Calculated properties

At the r2SCANh level, K2Ru(NO)(NO2)2Cl3 (space group P21/m) shows a formation enthalpy of -0.95 eV per atom. According to r²SCAN, rubidium vanadium fluoride (RbVF6) (space group R-3) (no spin) has a formation enthalpy of -3.08 eV per atom.